DFT results

Compound	Symmetry	Functional	Energy of mixing from BaSnS2 and BaPbS2 in the P21/c structure [meV/atom]
triclinic Pb₃SnBa₄S₈	P1	PBE	2.404